Computed values

Q: What does r2SCAN+U+rVV10 give for Cl5IrNi (C2/m, No. 12)?
A: The density is 4.79 g/cm³ and the energy above competing phases is 1 meV/atom.

Task: estimate the r2SCAN+U result for CoCuInO4 (P2_1/c, No. 14).
Answer: density 6.22 g/cm³ and energy above competing phases 74 meV/atom

Task: estimate the r²SCAN result for Al3B (P-3m1, No. 164).
Answer: density 2.81 g/cm³, energy above competing phases 32 meV/atom, cohesive energy 4.23 eV/atom and states at Fermi level 0.26 per eV per atom

Q: What does r²SCAN give for B2Mn4Si (C2/m, No. 12)?
A: The density is 6.40 g/cm³, the energy above competing phases is 110 meV/atom, the cohesive energy is 4.59 eV/atom and the states at Fermi level is 0.46 per eV per atom.

Task: estimate the r²SCAN result for BaBiSi (P1, No. 1).
Answer: density 5.54 g/cm³, energy above competing phases 59 meV/atom, cohesive energy 3.67 eV/atom and states at Fermi level 0.04 per eV per atom

Q: What does r²SCAN give for FeGeLi (P2_1/m, No. 11)?
A: The density is 5.15 g/cm³, the energy above competing phases is 72 meV/atom, the cohesive energy is 3.53 eV/atom and the states at Fermi level is 0.25 per eV per atom.

Q: What does r2SCAN+rVV10 give for CuFeKrNiS4 (P2_1/m, No. 11)?
A: The density is 4.04 g/cm³, the energy above competing phases is 125 meV/atom, the cohesive energy is 3.61 eV/atom and the states at Fermi level is 0.35 per eV per atom.

Task: estimate the r²SCAN result for Mg3TcRuIn5 (R3m) (no spin).
Answer: density 5.84 g/cm³ and cohesive energy 3.09 eV/atom

Task: estimate the r²SCAN result for MoO7SnTe (P1, No. 1).
Answer: density 4.23 g/cm³ and cohesive energy 4.77 eV/atom

Task: estimate the r2SCAN+rVV10 result for As2Cu3 (C2/m, No. 12).
Answer: density 7.17 g/cm³, cohesive energy 3.66 eV/atom and states at Fermi level 0.25 per eV per atom

Task: estimate the r²SCAN result for SrGa2GeN4 (Pca21).
Answer: density 5.62 g/cm³, energy above competing phases 36 meV/atom and cohesive energy 4.47 eV/atom

Task: estimate the r²SCAN result for K2O9Si3Sn (R3, No. 146).
Answer: density 3.19 g/cm³, energy above competing phases -51 meV/atom and cohesive energy 5.63 eV/atom

Task: estimate the r2SCAN+rVV10 result for Cu2MgSnS4 (I-4).
Answer: density 4.06 g/cm³, energy above competing phases 30 meV/atom and cohesive energy 3.96 eV/atom

Q: What does r²SCAN give for W2CuSn (R-3m)?
A: The density is 12.89 g/cm³, the energy above competing phases is 92 meV/atom, the cohesive energy is 5.68 eV/atom and the states at Fermi level is 0.39 per eV per atom.

Q: What does r2SCAN+rVV10 give for PtTe3V2 (Pmmn, No. 59)?
A: The density is 7.16 g/cm³, the cohesive energy is 4.30 eV/atom and the states at Fermi level is 0.439 per eV per atom.

Task: estimate the LDA result for Ge4HfMn4Nb3 (P-62m, No. 189).
Answer: density 9.58 g/cm³, energy above competing phases 15 meV/atom and states at Fermi level 0.54 per eV per atom

Task: estimate the r²SCAN result for BaN2Zr (P4/nmm, No. 129).
Answer: density 5.83 g/cm³, energy above competing phases -136 meV/atom and cohesive energy 5.86 eV/atom

Task: estimate the r²SCAN result for AlCo3NiSi3 (P1, No. 1).
Answer: density 6.62 g/cm³, energy above competing phases 20 meV/atom, cohesive energy 5.06 eV/atom and states at Fermi level 0.18 per eV per atom

Task: estimate the r²SCAN result for AuO4Ta (P2_1/m, No. 11).
Answer: density 9.59 g/cm³, energy above competing phases -29 meV/atom and cohesive energy 5.68 eV/atom

Task: estimate the r²SCAN result for CdMn3S4 (P-43m).
Answer: density 3.76 g/cm³, energy above competing phases 13 meV/atom and cohesive energy 3.85 eV/atom

Task: estimate the r²SCAN result for calcite-type ScBO3 (R-3c).
Answer: density 3.44 g/cm³, energy above competing phases -18 meV/atom and cohesive energy 7.02 eV/atom
When it is measured, the density is 3.45 g/cm³ (calcite type).

Task: estimate the r2SCAN+rVV10 result for N2O6SSe2Zr6 (P-3m1, No. 164).
Answer: density 5.84 g/cm³ and cohesive energy 7.01 eV/atom

Q: What does r²SCAN give for Ge3N5Ti (P2_1/m, No. 11)?
A: The density is 4.75 g/cm³, the energy above competing phases is 102 meV/atom and the cohesive energy is 4.94 eV/atom.

Task: estimate the r2SCAN+rVV10 result for Ti4CO2 (P-3m1).
Answer: density 5.15 g/cm³, energy above competing phases 22 meV/atom, cohesive energy 6.73 eV/atom and states at Fermi level 0.36 per eV per atom